Simulation summary

Task: estimate the r²SCAN result for SnGeTe₂ (space group R3̄m).
Answer: volume 29.4 Å³/atom

Q: What does PBEsol give for VWC₂ (space group Pmm2) (-4.5% (001) biaxial strain)?
A: The volume is 9.1 Å³/atom.